DFT-r2SCAN run on rhombohedral LiAlO₂ (lithium aluminate) (R3̄m), neutral Va_Al center, Al-rich finished: E_f = 11.91 eV
DFT-r2SCAN run on orthorhombic Zr₅Ga₂Si (Cmcm) finished: density = 6.47 g/cc, formation energy with respect to competing phases = 12 meV per atom, cohesion energy = 5.53 eV atom⁻¹, density of states at the Fermi level = 0.53 per eV per atom